Calculated properties

KSbCrO3 (space group #44) by DFT-HSE06 -> calculated band gap 0.00 eV
HgZn4Se4Te (space group Imm2), +2.4% biaxial strain in the (001) plane, other dimensions held by DFT-PBE (remark: doubtful: the gap is so narrow that the bands may be inverted) -> mean electron effective mass 0.04 m_e
InGa2AlP4 (space group Amm2), -1% biaxial strain in the (100) plane by HSE06@PBE -> calculated smallest direct gap 2.114 eV
wurtzite tin carbide by DFT-PBE -> lowest optical phonon at the zone centre (negative if imaginary) 97.56 cm⁻¹